| Formula | Space group | Case | Functional | Remark | Result |
|---|---|---|---|---|---|
| HfAuAg | P4/nmm | (100) surface, 8.6 Å film | TM | doubtful: it includes the strain energy of another functional's geometry | surface energy 2.0 J/m² |
| Ca4Mg2CoRh3 | C2 | - | GGA-PBEsol | - | magnetization M 0.1 Bohr magnetons per atom |